Computed values

compound	space group	system	functional	remark	result
Mg1 O4 Sn3	No. 25	2D form, 2-layer	PBE+D3(BJ)	doubtful	EA 3.64 eV
C1 Ge4 Si4 Sn1	No. 44	-	DFT (LDA)	-	density of states within about 0.2 eV of the Fermi energy 0.117 states/eV per atom
magnesium indium sulfide	No. 141	Sb_S, substitution level 1/16	PBE+D3(BJ)	doubtful	net magnetic moment of the simulation cell (spin only) 0.222 μ_B; maximum atom-resolved spin moment 0.100 μ_B
Al6 Mo1 Ti1	No. 123	Zr_Ti, -1.2% biaxial strain in the (001) plane, 1/4 doping	DFT-PBEsol	-	density of states within about 0.4 eV of the Fermi energy 0.339 states/eV per atom
sanmartinite (zinc tungstate)	-	N_O (2-fold site), substitution level 1/16	r2SCAN+rVV10	-	net magnetic moment of the simulation cell (spin only) 1 μ_B; maximum atom-resolved spin moment 0.560 μ_B
Ge1 S1 Se1	No. 46	-	PBE+D3(BJ)	-	volume 26.9 Å³/atom
Li2 Nb1 O6 Ta1	No. 146	neutral V_Ta, 40-atom cell, μi = μi(pure element)	DFT (LDA)	doubtful: it includes the strain energy of another functional's geometry	E_f 17.85 eV
Ge4 Se2 Sn1 Te3	No. 8	-	DFT-PBEsol	-	formation energy from the elements -0.18 eV/atom
Li1 Na1 Nb2 O6	No. 146	-	DFT-PBE	-	cell parameter a 5.393 Å; unit cell dimension c 14.01 Å; ρ_calc 4.402 g cm⁻³; average nearest-neighbor distance 1.960 Å; mean nearest-neighbour (NN) distance of niobium for a coordination number of 3 1.886 Å
Al1 Sb2 Sc1	No. 160	Ca_Sc, substitution level 1/7	DFT-HSE06	-	calculated largest eigenvalue gap in the neighborhood of the Fermi level 1.162 eV; calculated HOMO-LUMO gap 0.119 eV; maximum atom-resolved spin moment 0.053 μ_B
Hf1 Mo1 N2 (11-20) surface	No. 187	film thickness 7.4 Å	DFT-PBE	-	density of states within about 0.2 eV of the Fermi energy 0.656 states/eV per atom
bcc Fe	Im-3m	(110) surface, 7.9 Å film	DFT-PBE	-	net magnetization 2.29 μB/atom
selenium	No. 152	Br_Se, substitution level 1/27	PBE+D3(BJ)	-	substitution energy E_sub 0.47 eV
Al1 Fe1 La2 O6 (11-20) surface	No. 148	film thickness 5.5 Å	DFT-PBE	not the ground state	VBM depth below vacuum 4.39 eV
Cd6SSe5	Cm	neutral Cd vacancy (site 5 of 6), 24-atom cell, from the pure elements	PBEsol+D3(BJ)	doubtful: it includes the strain energy of another functional's geometry	E_f 3.81 eV
In4PAs3	Pm	-	DFT-r2SCAN	-	formation energy from the elements -0.37 eV/atom